Compound & System & Method & Remark & Result \\
\hline
substrate-free Hf$_{0.5}$Zr$_{0.5}$O$_{2}$ film with a thickness of 8 cation layers, cut parallel to the (111) plane of the polar Pca21 crystal & P$_{s}$ along c, interleaved Hf and Zr atomic layers, nothing adsorbed & r²SCAN+rVV10 & not checked against measurements & ECoN in cation layer 7 (numbered from the positive face of the polarization) 6.6; ECoN in cation layer 8 (numbered from the positive face of the polarization) 5.6 \\
a free-standing (011) film of 12 cation layers cut from polar orthorhombic (Pca21) ZrO2 & polar axis c, with 1 × (F⁻ added on the positive face and O replaced by F on the negative face) per 38 Å² cell & r²SCAN+rVV10 & not checked against measurements & ECoN in cation layer 7 (numbered from the positive face of the polarization) 6.8; ECoN in cation layer 8 (numbered from the positive face of the polarization) 6.8; ECoN in cation layer 9 (numbered from the positive face of the polarization) 6.7; ECoN in cation layer 10 (numbered from the positive face of the polarization) 6.7; ECoN in cation layer 11 (numbered from the positive face of the polarization) 6.8; ECoN in cation layer 12 (numbered from the positive face of the polarization) 5.2 \\